ordered NbPSe0.25S0.75 (C2, No. 5) | DFT-PBEsol (remark: doubtful: the average over energy may be far from the value at the Fermi level itself, and can even change the other way) | density of states within about 0.4 eV of the Fermi energy: 0.509 states/eV per atom
AgAu (P4/mmm), (101) surface, 9.4 Å film | DFT-PBEsol | surface formation energy: 1.02 J/m^2
ordered AlP0.5Sb0.5 (P-4m2, No. 115) | r²SCAN+D3(BJ) | directional harmonic mean hole mass ⟨1/m_h*⟩⁻¹: 0.262 m₀
MgCrPCl (Pmm2, No. 25) | DFT-PBEsol | average volume per atom: 22.1 Å^3/atom
sudovikovite (PtSe2) | DFT (LDA) | density of states within about 0.2 eV of the Fermi energy: 0.256 states/eV per atom
CoCu2 (Fm-3m), (111) surface, 12.8 Å film | DFT-PBE (remark: doubtful: the cells may differ in a second way, such as a distortion that only some of them made, so their differences needn't come from the stated change) | surface formation energy: -1.16 J/m^2
MoN (P63/mmc), P substituting for N, 1 in 16 | DFT (LDA) | density of states within about 0.4 eV of the Fermi energy: 0.425 states/eV per atom
Sr2AgO4 (I4/mmm, No. 139), (0 0 1) face, 12.5 Å thick film | DFT (LDA) (remark: doubtful: it includes the strain energy of another functional's geometry) | surface formation energy: 0.89 J/m^2
LiNbO3-type MgSiO3, Si_Mg⁰, supercell size: 40 atoms | PBE0 (remark: doubtful) | computed largest E_g near the Fermi energy: 4.359 eV; vs measured: undoped MgSiO3 (enstatite, Pbca): band gap 8.8 eV (300 K, normal-incidence specular reflectance)
ScSb, film with its surfaces parallel to the (001) planes, thickness of about 12 Å, with substitution of the outermost Sc by Lu | DFT-PBE | ⟨d_NN⟩: 2.951 Å | vertical distance between the top and bottom atoms: 9.354 Å | distance from a substituent to the closest unsubstituted atom of the slab: 2.948 Å
ordered MoSe0.75S0.25Te, ultrathin sheet | DFT-PBE | computed bandgap: 1.25 eV
Li2PdH4 (I4/mmm, No. 139), v_H⁰, supercell size: 28 atoms | DFT-PBEsol (remark: doubtful: the moment doesn't fit the electron count, so bands are partly filled on this k-mesh) | computed largest E_g near the Fermi energy: 0.923 eV | computed E_gap (HOMO-LUMO): 0.000 eV